Calculated properties

PET-OMat-S (machine-learned potential) run on In2Ga3P4As (space group Cm) finished: shear modulus (Hill average) = 38.00 GPa, Young's modulus (Hill average) = 95.27 GPa, Poisson's ratio (Hill average) = 0.254, Vickers hardness (empirical estimate) = 5.738 GPa, longitudinal speed of sound in a polycrystal = 5.057 km/s, transverse speed of sound in a polycrystal = 2.906 km/s
r2SCAN meta-GGA run on La2Ni3PdAu3 (space group Cm) finished: mean distance from Pd to its 11 nearest neighbours = 2.941 Å, mean distance from Au to its 11 nearest neighbours = 2.945 Å
r²SCAN+D3(BJ) run on PdPtTe3S (space group P3m1, No. 156), 2D sheet, 1-layer finished: mean distance to the nearest neighbour = 2.615 Å, height between the outermost atoms = 7.915 Å, lattice constant a = 3.920 Å
optB88-vdW run on HgGeF6 (space group R-3, No. 148), Zn on the Hg site, 1 out of 4 (remark: doubtful: it includes the strain energy of another functional's geometry) finished: substitution energy = -2.7 eV
HSE06 hybrid DFT run on (100) Pt4Rh4Mo surface (space group I4/mmm, No. 139), 8.2 Å thick layer finished: work function = 5.2 eV
HSE12s run on In2ZnLaMg (space group I-4m2, No. 119), Ag on the In site, 1 out of 10 finished: density of states within about 0.4 eV of the Fermi level = 0.357 states/eV per atom
r2SCAN meta-GGA run on (001) cadmium telluride surface (space group P42/mnm, No. 136), 11.5 Å thick layer finished: electron affinity = 3.7 eV; vs measured: CdTe (zinc blende, F-43m): electron affinity = 4.28 eV (300 K)
mTASK run on Hf2Sn2PtSe10, As substituting for Se (site 3 of 10) in a sheet, 10% As finished: calculated widest gap near the Fermi level = 0.649 eV, calculated gap between filled and empty levels = 0.000 eV
r2SCAN meta-GGA run on CaIn2SnBi2 (space group Pmc21) finished: volume = 31 Å³ per atom
PBEsol+DMFT run on CrCsTe2 (space group R3m, No. 160), neutral Te-on-Cr antisite defect, 28 atoms/cell finished: largest lasting moment of a d shell in the paramagnet = 3.616 μB, largest instantaneous moment of a d shell = 3.790 μB
DFT-LDA run on GaPd2MgSr (space group I-4m2, No. 119), neutral interstitial Sr, 25-atom host supercell, chemical potentials taken from the elemental phases (remark: doubtful: it includes the strain energy of another functional's geometry) finished: formation energy = 1.3 eV
GGA-PBEsol run on (100) Ga2PtZr2 surface (space group P4/mbm, No. 127), 16.2 Å thick layer finished: work function = 3.7 eV
r2SCAN meta-GGA run on HgCs2F5 (space group P4/mmm, No. 123), Zn on the Hg site, 1 out of 4 finished: lattice constant a = 6.379 Å, lattice constant c = 4.486 Å, mean distance from the doped site to its 6 nearest neighbours = 1.988 Å, change in volume per atom = -2.296 %
HSE06 hybrid DFT run on ordered GaP0.875As0.125 (space group R3, No. 146) finished: calculated widest gap near the Fermi level = 0.695 eV, calculated gap between filled and empty levels = 0.695 eV
r²SCAN+D3(BJ) run on Pt2SnSTe3Se2 (space group Cm, No. 8) finished: density of states within about 0.4 eV of the Fermi level = 0.204 states/eV per atom
rVV10 run on Au2YMg (space group Fm-3m, No. 225), In on the Au site, 1 out of 16 (remark: doubtful: it includes the strain energy of another functional's geometry) finished: substitution energy = 0.9 eV